Simulation summary

Cu substituting for Ti at the Σ3 (112)[1-10] symmetric tilt grain boundary in rock-salt TiN, most stable site, one solute atom per 0.88 nm² | DFT (r2SCAN) | shortest Cu–N interatomic distance involving the solute: 2.02 Å | shortest Cu–Ti interatomic distance involving the solute: 2.48 Å | Cu solute charge from Bader analysis: 0.45 e | Voronoi cell volume of the Cu solute: 11.1 Å3